Computed values

hexagonal HgIn<sub>2</sub>Se<sub>2</sub>Ta [P-6m2, #187] by r2SCAN+rVV10 → mean atomic volume 24.2 Å³ per atom